When InAs (F-43m) at a substitutional Sn doping level of 2.8×10²⁰ cm⁻³ (In-site dopant fraction x = 1.56%) (periodic impurity array (q = 0), undoped r2SCAN+rVV10 latt. params., w/o SOC) is calculated with TASK on r2SCAN geometries (remark: not checked against measurements; the sampled k-points may miss some valleys), the electron Fermi energy (E_F − E_c) with the donors replaced by host atoms and their electrons compensated by jellium is 1.133 eV.

When heavily chlorine-doped β-Ga2O3 (C2/m) with dopants occupying 5.56% of the oxygen sites (3.2×10²¹ atoms/cm³) (periodic array of neutral dopants, site beside 3 Ga (1 of them tetrahedral), at the undoped r2SCAN lattice, no spin-orbit coupling) is calculated with LAK on r2SCAN geometries (remark: not checked against measurements), the electron Fermi energy (E_F − E_c) with the donors replaced by host atoms and their electrons compensated by jellium is 1.889 eV.

When 4H-SiC:As (P63mc, [As] = 1.0×10²¹ cm⁻³, 2.08% of C sites) (ordered array of neutral impurities on hexagonal (h) sites, 4 nearest-neighbor Si, pure host's r2SCAN lattice, local symmetry 3m, spin-orbit coupling neglected) is calculated with HSE06 on r2SCAN geometries (remark: not checked against measurements; another form is close in energy, and other methods may prefer it; the Fermi level is uncertain), the E_F relative to the CB edge is 0.307 eV.

When 4H-SiC (P63mc) with N on 2.78% of the C sites (1.3×10²¹ cm⁻³) (periodic array of neutral dopants, site beside 4 Si (hexagonal), at the undoped r2SCAN lattice, site symmetry 3m, no spin-orbit coupling) is calculated with TASK on r2SCAN geometries (remark: not checked against measurements; another form is close in energy, and other methods may prefer it), the penetration of the Fermi level into the rigid conduction band of the undoped host filled with as many electrons is 0.431 eV and the DOS(E_F) of the pristine host under equivalent rigid-band electron doping is 7.2e+21 per eV per cm³.

We ran r2SCAN on As-doped 3C-SiC (F-43m, 7.6×10²⁰ cm⁻³, 1.56% of C sites substituted) (neutral dopants in a periodic supercell, undoped r2SCAN lattice parameters, without SOC) (remark: not checked against measurements; the Fermi level is uncertain) and found that its E_F relative to the CB edge is 0.393 eV.

We ran TASK on r2SCAN geometries on InGaZnO4 (R3m) containing 1.4×10²¹ cm⁻³ of Zr_Ga defects (11.1% of Ga sites) (non-SOC calculation, crystal with distinct Ga and Zn layers, ordered array of charge-neutral dopants, undoped lattice constants from r2SCAN) (remark: not checked against measurements) and found that its penetration of the Fermi level into the rigid conduction band of the undoped host filled with as many electrons is 1.249 eV and its DOS(E_F) of the pristine host under equivalent rigid-band electron doping is 2.1e+21 per eV per cm³.

When InAs (F-43m) at a substitutional Ge doping level of 2.8×10²⁰ cm⁻³ (In-site dopant fraction x = 1.56%) (periodic impurity array (q = 0), undoped r2SCAN+rVV10 latt. params., w/o SOC) is calculated with TASK on r2SCAN geometries (remark: not checked against measurements), the penetration of the Fermi level into the rigid conduction band of the undoped host filled with as many electrons is 1.131 eV and the DOS(E_F) of the pristine host under equivalent rigid-band electron doping is 1.2e+21 per eV per cm³.

We ran HSE06 on r2SCAN geometries on P-4m2 Si3Ge with 12.5% P substitution on the Ge sublattice (1.5×10²¹ cm⁻³) (long-range-ordered alloy, regularly spaced neutral dopants, constrained to the pristine r2SCAN cell, no SO coupling) (remark: not checked against measurements; the sampled k-points may miss some valleys) and found that its electron Fermi energy (E_F − E_c) with the donors replaced by host atoms and their electrons compensated by jellium is 0.549 eV.

When ZnO (space group P6_3mc) doped with 8.8×10²⁰ cm⁻³ of Ta replacing 2.08% of the Zn atoms (ordered neutral dopants, r2SCAN lattice parameters of the pristine host, site symmetry 3m, spin-orbit coupling neglected) is calculated with TASK on r2SCAN geometries (remark: not checked against measurements), the penetration of the Fermi level into the rigid conduction band of the undoped host filled with as many electrons is 0.979 eV and the DOS(E_F) of the pristine host under equivalent rigid-band electron doping is 1.7e+21 per eV per cm³.

When InGaZnO4 (R3m) containing 3.1×10²¹ cm⁻³ of Si_Ga defects (25% of Ga sites) (non-SOC calculation, crystal with distinct Ga and Zn layers, ordered array of charge-neutral dopants, undoped lattice constants from r2SCAN) is calculated with r2SCAN (remark: not checked against measurements; the Fermi level is uncertain), the E_F relative to the CB edge is 1.885 eV.

We ran r2SCAN on heavily doped Si (Fd-3m) with Bi substituting for 0.463% of the host atoms (2.3×10²⁰ cm⁻³) (neutral dopants in a periodic supercell, undoped r2SCAN lattice parameters, without SOC) (remark: not checked against measurements) and found that its electron Fermi energy (E_F − E_c) with the donors replaced by host atoms and their electrons compensated by jellium is 0.120 eV.

When InGaZnO4 (R3m) with [Ta_In] = 7.7×10²⁰ cm⁻³ (6.25% of all In sites) (non-SOC calculation, crystal with distinct Ga and Zn layers, ordered array of charge-neutral dopants, undoped lattice constants from r2SCAN) is calculated with LAK on r2SCAN geometries (remark: not checked against measurements), the electron Fermi energy (E_F − E_c) with the donors replaced by host atoms and their electrons compensated by jellium is 1.390 eV.

We ran r2SCAN on GaN (space group P6_3mc) doped with 6.1×10²⁰ cm⁻³ of Se replacing 1.39% of the N atoms (neutral dopants in a periodic supercell, undoped r2SCAN lattice parameters, without SOC) (remark: not checked against measurements) and found that its electron Fermi energy (E_F − E_c) with the donors replaced by host atoms and their electrons compensated by jellium is 0.970 eV.

We ran LAK on r2SCAN geometries on InGaZnO4 (R3m) containing 1.4×10²¹ cm⁻³ of Sn_In defects (11.1% of In sites) (non-SOC calculation, crystal with distinct Ga and Zn layers, ordered array of charge-neutral dopants, undoped lattice constants from r2SCAN) (remark: not checked against measurements) and found that its electron Fermi energy (E_F − E_c) with the donors replaced by host atoms and their electrons compensated by jellium is 1.312 eV.

When InGaZnO4 (R3m) with [Hf_Zn] = 7.7×10²⁰ cm⁻³ (6.25% of all Zn sites) (non-SOC calculation, crystal with distinct Ga and Zn layers, ordered array of charge-neutral dopants, undoped lattice constants from r2SCAN) is calculated with LAK on r2SCAN geometries (remark: not checked against measurements), the E_F relative to the CB edge is 1.373 eV.

We ran r2SCAN on heavily Bi-doped Si3Ge (P-4m2) with 2.08% substitution on the Si sublattice (7.5×10²⁰ cm⁻³) (ordered alloy, periodic array of neutral dopants, site beside 2 Si and 2 Ge, at the undoped r2SCAN lattice, site symmetry mm2, no spin-orbit coupling) (remark: not checked against measurements; another form is close in energy, and other methods may prefer it) and found that its penetration of the Fermi level into the rigid conduction band of the undoped host filled with as many electrons is 0.403 eV and its DOS(E_F) of the pristine host under equivalent rigid-band electron doping is 4.2e+21 per eV per cm³.

When InGaZnO4 (R3m) containing 3.1×10²¹ cm⁻³ of Ti_Zn defects (25% of Zn sites) (non-SOC calculation, crystal with distinct Ga and Zn layers, ordered array of charge-neutral dopants, undoped lattice constants from r2SCAN) is calculated with TASK on r2SCAN geometries (remark: not checked against measurements; dopant states pin the Fermi level, so the carrier count is an estimate), the penetration of the Fermi level into the rigid conduction band of the undoped host filled with as many electrons is 1.620 eV and the DOS(E_F) of the pristine host under equivalent rigid-band electron doping is 2.6e+21 per eV per cm³.

When GaAs (F-43m) at a substitutional Se doping level of 3.4×10²⁰ cm⁻³ (As-site dopant fraction x = 1.56%) (neutral dopants in a periodic supercell, undoped r2SCAN lattice parameters, without SOC) is calculated with LAK on r2SCAN geometries (remark: not checked against measurements), the penetration of the Fermi level into the rigid conduction band of the undoped host filled with as many electrons is 0.479 eV and the DOS(E_F) of the pristine host under equivalent rigid-band electron doping is 2.5e+21 per eV per cm³.

We ran HSE06 on r2SCAN geometries on 4H-SiC:As (P63mc, [As] = 3.0×10²¹ cm⁻³, 6.25% of Si sites) (periodically repeated neutral dopants, k site coordinated by 4 C, r2SCAN lattice constants of the pristine host, site symmetry 3m, no SOC) (remark: not checked against measurements; another form is close in energy, and other methods may prefer it) and found that its penetration of the Fermi level into the rigid conduction band of the undoped host filled with as many electrons is 0.547 eV and its DOS(E_F) of the pristine host under equivalent rigid-band electron doping is 1.1e+22 per eV per cm³.

When monoclinic β-Ga2O3 (C2/m) with 1.67% of the O atoms replaced by F (9.5×10²⁰ cm⁻³) (dopants: neutral and periodic, site neighbors: 3 Ga (1 tetrahedral), lattice: undoped r2SCAN, site symmetry: m, SOC: off) is calculated with LAK on r2SCAN geometries (remark: not checked against measurements; another form is close in energy, and other methods may prefer it), the E_F relative to the CB edge is 1.016 eV.

When Hf-doped ZnO (P63mc, 2.78% of Zn sites substituted, 1.2×10²¹ cm⁻³) (neutral dopants in a periodic supercell, undoped r2SCAN lattice parameters, without SOC) is calculated with TASK on r2SCAN geometries (remark: not checked against measurements), the electron Fermi energy (E_F − E_c) with the donors replaced by host atoms and their electrons compensated by jellium is 1.641 eV.

When heavily fluorine-doped β-Ga2O3 (C2/m) with dopants occupying 5.56% of the oxygen sites (3.2×10²¹ atoms/cm³) (dopants: neutral and periodic, site neighbors: 3 Ga (1 tetrahedral), lattice: undoped r2SCAN, site symmetry: m, SOC: off) is calculated with TASK on r2SCAN geometries (remark: not checked against measurements; another form is close in energy, and other methods may prefer it), the E_F relative to the CB edge is 1.761 eV.

When InGaZnO4 (R3m) containing 1.4×10²¹ cm⁻³ of F_O defects (2.78% of O sites) (crystal with Ga and Zn in separate layers, periodic array of neutral dopants, site beside 1 Ga and 3 Zn, at the undoped r2SCAN lattice, site symmetry m, no spin-orbit coupling) is calculated with LAK on r2SCAN geometries (remark: not checked against measurements; another form is close in energy, and other methods may prefer it), the penetration of the Fermi level into the rigid conduction band of the undoped host filled with as many electrons is 1.309 eV and the DOS(E_F) of the pristine host under equivalent rigid-band electron doping is 2.1e+21 per eV per cm³.

We ran HSE06 on r2SCAN geometries on Bi-doped 3C-SiC (F-43m, 7.6×10²⁰ cm⁻³, 1.56% of Si sites substituted) (neutral dopants in a periodic supercell, undoped r2SCAN lattice parameters, without SOC) (remark: not checked against measurements) and found that its E_F relative to the CB edge is 0.427 eV.